crystal; space group; case; functional; result
PbCl2-type ThS2; Pnma; (001) surface, 8.6 Å film; DFT (PBEsol); surface energy γ 0.66 J/m^2
rhombohedral AlCu; R-3m; (10-10)-oriented surface, 4.0 Å film; DFT (PBEsol); work function φ 4.52 eV